Calculated properties

[transition-state theory on r2SCAN+rVV10 (no better than guessing on published processes)] clean Cu(111) compared with amorphous SiO2 with an OH density of 4.1 nm⁻², initial uptake of HfCl4 after the inhibitor acetylacetone (enol) (100 Pa; a layer with a one-molecule gap in each cell wherever it stays), precursor pressure of 10 Pa (remark: this method missed its lab check on sticking probabilities; first steps on ideal surfaces, not a film's selectivity; one patch of a glass that a learned potential made; the slab has a lower form; this approach missed its lab check on selectivity; uptake on Cu(111) may be too high): log10 of the Cu(111)/SiO2 uptake rate ratio at 150 °C = 0.0, log10 of the Cu(111)/SiO2 uptake rate ratio at 250 °C = 0.0, log10 of the Cu(111)/SiO2 uptake rate ratio at 350 °C = 0.0
[optB86b-vdW on r2SCAN geometries] RuTi in Pm-3m, Cu replacing Ti, element-rich limits at μi = μi(pure element) or where a vacancy formation energy reaches zero, other compounds neglected (remark: not checked against measurements; may not be converged with the cell's size): E_sol(Cu), Ru-rich, μ_Cu = E_bulk(Cu) = 0.13 eV, E_sol(Cu), Ti-rich, μ_Cu = E_bulk(Cu) = 1.66 eV
[optB88-vdW//r2SCAN+rVV10] hydroxylated monoclinic ZrO2(-111) with 4.5 bridging OH nm⁻², reaction O-H* + Mo(C6H6)2 → O-Mo(C6H6)(C6H6·H)*, surface cell area 1.33 nm² (remark: r2SCAN+rVV10 missed its lab check on barriers; a lower path may exist; a structure isn't fully relaxed; from a constrained structure, not a true saddle): ETS relative to the separated reactants = 1.72 eV
[a collision-limit estimate on ωB97M(2)//PBE0-D3(BJ) with Lindemann falloff] the gas-phase reaction MoOI4 → MoI4 + O (remark: not checked against measurements): log10(k_max / s⁻¹) at 300 °C in 100 Pa N2, with k_max an upper bound on the rate constant = -25.6
[HSE06] monoclinic (P21/c) Hf0.5Zr0.5O2 with Al on 6.25% and Ge on 3.12% of cation sites and compensating vacancies on 1.56% of O sites, cell and ions relaxed to zero stress, single Zr15Hf14Al2GeO63 SQS cell (remark: not checked against measurements): ⟨ε∞⟩ = 4.29
[rev-vdW-DF2//r2SCAN+rVV10] a-Si3N4 surface bearing 4.3 NH2 groups and 4.3 NH groups per nm², reaction [C2H2N3]* + HfCl4 → Cl* + [C2H2N3]HfCl3 at a full inhibitor layer of 1,2,4-triazole (bound by triazole + NH2* → C2H2N3* + NH3; 3.4 per nm²), surface cell area 1.16 nm² (remark: not checked against measurements; its edge-sharing tetrahedra may be unusually reactive; one patch of a glass that a learned potential made; the slab has a lower form): ETS relative to the separated reactants = 0.75 eV, activation barrier relative to the adsorbed state = 2.11 eV, E(adsorbed products) − E(separated reactants) = -0.54 eV, energy of the separated products relative to the separated reactants = 0.18 eV
[r2SCAN+rVV10] Mo(110) whose terrace holds 0.9 Cl atoms per nm², etch step *MoCl + *Cl → MoCl2(g) (the Mo is an adatom, and takes Cl from the terrace), 1.12 nm² supercell (remark: not checked against measurements; the initial surface has a lower form): E(adsorbed product, lowest form found) − E(reactant state) = -0.09 eV
[transition-state theory on rev-vdW-DF2//r2SCAN+rVV10] clean (0001) facet of Ru, reaction Hf(NMe2)4 → C8H23HfN4* + H* (by C-H scission; Hf(NMe2)4 = tetrakis(dimethylamido)hafnium) at a full inhibitor layer of methanethiol (bound by MeSH → CH3S* + ½ H2; 6.3 per nm²), 1.57 nm² slab cell, gas phase at 10 Pa (remark: not checked against measurements; assumes that the H is carried off; with estimated vibrations): log10 of the net rate per site in s⁻¹ at 150 °C, ignoring competing reactions = -23.1, log10 of the net rate per site in s⁻¹ at 250 °C, ignoring competing reactions = -20.0, log10 of the net rate per site in s⁻¹ at 350 °C, ignoring competing reactions = -17.8
[HSE06 on r2SCAN geometries] amorphous In-Ga-Zn oxide (In:Ga:Zn = 3:1:1), O atom (bonded to 1 Ga and 2 Zn at 1.79 to 1.94 Å) (the higher in coupling of 2 such), defect-free, quenched sample 4 (remark: such values missed their lab check; a learned potential made the glass; the sign means little, as η is near 1): ¹⁷O C_Q = 5.04 MHz
[ωB97M-V/C-PCM//B3LYP-D4] reaction GeH(GeH3)2-GeH3 + H2O (Ge-Ge cleavage, aqueous, Ge cluster model), +3 explicit H2O, pure H2O, direct, no adduct (remark: this method missed its lab check): complexation free energy at 25 °C (reactant complex minus separated reactants) = 34.3 kJ/mol, Gibbs energy of the first intermediate relative to the separated reactants (with the bond broken and a new group on the center, 25 °C) = 184.5 kJ/mol, ΔG(separated reactants → Int2) at 25 °C, with the bond cleaved and a new substituent on the central atom = 180.1 kJ/mol, Gibbs free energy of the product complex relative to the separated reactants at 25 °C = 55.2 kJ/mol
[r2SCAN] NiSi in Pnma, free-standing 0.77 nm thick (100) film, 12 atomic layers, both faces Si-terminated and cut 0.87 Å above the next Ni layer, with 5.4 F atoms/nm² adsorbed in an ordered layer on the top face (remark: this method missed its lab check on elements' work functions): (Φ_top + Φ_bottom)/2 = 5.45 eV
[RPBE] Ge (germanium) in Fd-3m, fully relaxed (001)[110] shear deformation (remark: not checked against measurements): shear strain (engineering) at peak stress = 24.5 %
[HSE06 on r2SCAN geometries] a-InGaO (In:Ga = 1:2), In atom (neighbours O at 2.10, 2.15, 2.15, 2.16 and 2.28 Å; nearest metal Ga at 3.01 Å; 2.02 Å from the defect) at an O vacancy (charge +1; the missing O was bonded to 2 In and 2 Ga; nearest metals Ga at 1.7 Å, In at 2.0 Å, In at 2.4 Å, Ga at 2.5 Å and Ga at 3.4 Å) (remark: not checked against measurements; a learned potential made the glass; this method's Ga and In couplings were 30 to 70% too small in two measured radicals; the isotropic part lacks core polarization; this form is never the stable one in HSE06): isotropic ¹¹⁵In HFCC = 1196 MHz, principal value of A(¹¹⁵In) with the smallest magnitude = 1137 MHz, principal ¹¹⁵In hyperfine coupling constant of intermediate magnitude = 1141 MHz, ¹¹⁵In A-tensor principal value (largest by absolute value) = 1310 MHz
[PBEsol on r2SCAN+rVV10 geometries] bare CoSi2(111), ending in a Si-Co-Si trilayer: work function Φ = 5.20 eV
[transition-state theory on r2SCAN+rVV10] amorphous HfO2 film surface with an areal OH density of 6.7/nm², reaction O-H* + MoCl5 → O-MoCl4* + HCl at a full inhibitor layer of butylphosphonic acid (bound by BuPO3H2 + OH* → PC4H10O3* + H2O; 3.3 per nm²), less one molecule per cell,, 1.19 nm² slab cell, gas phase at 10 Pa (remark: not checked against measurements; a product has no bond to the surface, and might desorb; from a constrained structure, not a true saddle; one patch of a glass that a learned potential made; with estimated vibrations): log10 of the back-reaction rate constant in s⁻¹ at 400 °C = 7.3
[r2SCAN] a-GaZnO (Ga:Zn = 1:5), Zn atom (bonded to 4 O; 3.24 Å from the defect) at interstitial H (charge -1; as H on metal; nearest metals Zn at 1.6 Å, Zn at 1.7 Å, Zn at 2.2 Å, Zn at 2.8 Å and Zn at 3.2 Å) (remark: such values missed their lab check; a learned potential made the glass; usually not the lowest form at this charge; includes a lasting rearrangement of the glass): ⁶⁷Zn C_Q = -10.2 MHz, asymmetry parameter of the nuclear quadrupole interaction = 0.67
[ωB97M-V//ωB97X-D3(BJ)] gaseous MnO(OH), name: hydroxooxomanganese (remark: spin-contaminated): ΔE_relax (cation, neutral geometry → cation geometry) = -0.55 eV, ΔE_relax (anion, neutral geometry → anion geometry) = -0.16 eV
[r2SCAN on r2SCAN+rVV10 geometries] vacuum-separated HfO2 (001) slab containing 6 cation planes and constructed from the non-centrosymmetric orthorhombic structure (space group Pca2_1), polar axis along c, 1×2 supercell (52 Å²) with 2 OH⁻ adsorbed on the positive surface and 2 H⁺ on the negative surface, 1 Be substituting for Hf and 1 oxygen vacancy, dopants in the outermost cation layer of the negative polar surface (remark: not checked against measurements; includes a lasting rearrangement of the host; sensitive to the arrangement of H): change in vacuum-level discontinuity on dopant incorporation (surface with positive polarization charge minus surface with negative polarization charge) = -0.37 eV
[PBE0-D3(BJ)//ωB97X-D3(BJ)] the gas-phase dissociation AsO(OH) → As(OH) + O (remark: not checked against measurements): 0 K bond dissociation energy = 5.40 eV
[TASK] O vacancy with added S near the amorphous SiO2/amorphous InGaZnO4 interface (model 2), in the amorphous SiO2, 5.7 Å away from interface 1 (remark: one site in one model; one charge is only metastable; the same calculation in HSE06 missed its lab check): +1/0 CTL referenced to the VBM of amorphous InGaZnO4 = -0.26 eV
[r2SCAN] zinc blende AlN with Sb on 25% of the cation sites, stress-free, one quasi-random Al36Sb12N48 cell (remark: not checked against measurements): relative energy (wurtzite phase = 0) = 40.1 meV per formula unit
[ωB97M-V/SMD//B3LYP-D4] Si–O bond cleavage in Si(OH)F2-OSiH3 (a cluster model of SiO2) by H2O2 in aqueous solution with the reagent's O–O bond left intact, 1 M etchant, 3 more waters treated explicitly, associative channel (remark: this method missed its lab check): ΔG‡(25 °C, largest rise from reactants or any earlier minimum) = 67.1 kJ/mol, log10 of the Eyring rate constant per bond (s⁻¹) at 25 °C and 1 M etchant = 1.0, log10 of the bimolecular Eyring rate constant per bond (L mol⁻¹ s⁻¹, 25 °C, dilute limit) = 1.0
[rev-vdW-DF2] C2 adsorbed on the Al-terminated RuAl(100) surface: shortest C-Al distance (adsorbate C, surface Al) = 1.97 Å, C–C bond length in the adsorbate = 1.29 Å
[PBE0-D3(BJ)//ωB97X-D3(BJ)] gaseous tBu-dad, name: 1,4-di-tert-butyl-1,4-diazabutadiene: ionisation energy (vertical) = 8.80 eV